| compound | symmetry | theory | remark | min[E_CB2(k) − E_CB1(k)] for k near the CBM (HSE06) [eV] |
|---|---|---|---|---|
| ZnSn(BO3)2 | R-3 | DFT-HSE06 | or more | 3 |